Calculated properties

Crystal & Symmetry & Case & experiment & Functional & Result \\
\hline
B3 AlP & - & - & band gap 2.45 eV (300 K, indirect) & DD-r2SCANH & theoretical bandgap 2.6 eV \\
Li2Sr2HfSe5 & C2/m & (10-1) surface & - & r²SCAN & ionization potential (IP) 4.8 eV \\